First-principles data

Within DFT (PBEsol), VWCd2N4 [P-6m2] (same cell size and shape as Cd2WMoN4) is found to have a net spin moment of 0.07 μ_B/atom. monoclinic benzene (C6H6) [P21/c] (+3% biaxial strain in the (001) plane) was studied in r²SCAN+D3(BJ)-ATM, where its total energy per atom referenced to zero strain equals 0.594 meV/atom and its mean in-plane stress σ_∥ (positive = tensile) equals 0.305 GPa. Within r2SCAN meta-GGA, Rb3NbO4 [I-42m] (+4.5% biaxial strain in the (100) plane) is found to have an effective mass of electrons of 0.60 mₑ. C3H12GaN [R3m] was studied in HSE06+D3 (remark: without LO-TO splitting), where its highest-frequency Γ mode without LO–TO splitting equals 3150 1/cm. Within PBEsol+DMFT, ZnCoZrSc [P4mm] is found to have a calculated bandgap energy of 0.00 eV. AuIr2Zr [P4/mmm] (uniaxial strain ε = +1% along [001]) was studied in r2SCAN meta-GGA, where its a-axis length equals 4.080 angstrom, its c equals 3.907 angstrom, its ρ_calc equals 17.17 g/cm^3, its mean NN distance equals 2.825 angstrom, its min. Ir–1NN distance equals 2.825 angstrom and its longest Ir–X distance (X = first-shell neighbor) equals 2.885 angstrom. Within r2SCAN meta-GGA, ScSmSi [I4/mmm] (same cell size and shape as LuScSi) is found to have a net spin moment of 2.05 μ_B/atom. Sn4Co [P4/nbm] was studied in HSE06 hybrid DFT, where its volume per atom equals 21.7 Å³ per atom. Within r2SCAN meta-GGA, PtRu9 [P-6m2] is found to have a calculated bandgap energy of 0.00 eV. Within B3LYP, PbCaRb2Br6 [Fm-3m] is found to have a calculated E_g^dir of 4.998 eV. Within PET-OMAD-S (machine-learned potential), Sn2In6Ag2AuCu5 [Fmm2] is found to have a volume per atom of 18.7 Å³ per atom. Ta5Ti2 [I4/mmm] (-1.2% biaxial strain parallel to (100)) was studied in SG4, where its electronic density of states near the Fermi level (within about 0.2 eV) equals 1.642 states/eV per atom, its total energy per atom referenced to zero strain equals 3.656 meV/atom and its mean in-plane stress σ_∥ (positive = tensile) equals -2.600 GPa. HfCaN2 [Imma] (atomic ordering with P-1 symmetry) was studied in DFT (PBEsol), where its electronic density of states near the Fermi level (within about 0.4 eV) equals 0.115 states/eV per atom and its relative energy vs. R-3m ordering equals 154.0 meV/atom. Within rev-vdW-DF2, Ge3SSe5 [P31m] is found to have a formation energy per atom of -0.16 eV atom⁻¹. Within rev-vdW-DF2, W3Se2Te4 [P3m1] (uniaxial strain ε = +0.8% along [1-100]) is found to have a hole eff. mass (directional harmonic avg.) of 0.660 mₑ, a total energy per atom referenced to zero strain of 0.659 meV/atom and a uniaxial tensile stress (negative in compression) of 1.109 GPa. AlIrLu [P-62m] (-1.2% biaxial strain parallel to (0001)) was studied in r²SCAN+SOC, where its volume per atom equals 18.1 Å³ per atom. Cu2Pd3 [R-3m] was studied in r2SCAN meta-GGA, where its electronic density of states near the Fermi level (within about 0.2 eV) equals 0.834 states/eV per atom. Within DFT (PBEsol), Zr2HfN2 [Immm] is found to have a formation energy per atom of -1.59 eV atom⁻¹. Within MACE-MPA-0 (machine-learned potential), NiHfSiAs [P4/nmm] (remark: without LO-TO splitting) is found to have a highest-frequency Γ mode without LO–TO splitting of 260 1/cm. Within PET-OMat-S (machine-learned potential), V2Hf2SiGe [I4mm] is found to have a volume per atom of 16.3 Å³ per atom. Within DFT-LDA, CB4Cl6O [R3m] (under +3% shear between [11-20] and [0001]) (remark: doubtful: the result may have an error that comes from the set-up or the analysis) is found to have a hole eff. mass (directional harmonic avg.) of 4.954 mₑ. sodium lanthanum oxide [I41/amd] was studied in DFT (PBEsol), where its calculated E_g^dir equals 3.098 eV. Within r2SCAN meta-GGA, In7Pt [Fm-3m] is found to have a ρ_calc of 8.898 g/cm^3, a mean NN distance of 3.206 angstrom, an a-axis length of 9.068 angstrom and an average nearest-neighbor distance at the 12-coordinate In site of 3.206 angstrom. Ir4Zn5 [I4/mmm] was studied in DFT (PBEsol), where its calculated bandgap energy equals 0.00 eV. ordered VSe1.75S0.25 [P3m1] ((0001)-layered antiferromagnetic order) was studied in r²SCAN+D3(BJ), where its volume per atom equals 19.9 Å³ per atom. Within r2SCAN meta-GGA, Ga2IrO6 [Pnnm] (+2% [100] uniaxial strain, lateral dimensions fixed) is found to have an electronic density of states near the Fermi level (within about 0.4 eV) of 0.464 states/eV per atom, a total energy per atom referenced to zero strain of 1.617 meV/atom and a uniaxial tensile stress (negative in compression) of 2.738 GPa. MnMgSi [P4/nmm] was studied in rVV10, where its lowest zone-center optical phonon frequency (negative if imaginary) equals 173.6 1/cm. Al3Zn2NiY3 [P-62m] (uniaxial strain ε = +2% along [0001]) was studied in vdW-DF2, where its calculated bandgap energy equals 0.00 eV. GaAuLaCa [F-43m] was studied in PET-OMAD-S (machine-learned potential), where its bulk elastic modulus equals 59 GPa. Within r2SCAN meta-GGA, Mo5Ge3 [I4/mcm] (uniaxial strain ε = -1.5% along [001]) is found to have an average Poisson strain of 0.380 %. Within BEEF-vdW, ZnAl2Mg2S6 [C2/m] (remark: doubtful) is found to have an effective mass of electrons of 0.44 mₑ. InFeMn6O2 [Fm-3m] (-3.6% biaxial strain parallel to (001)) was studied in MVS, where its calculated bandgap energy equals 0.00 eV.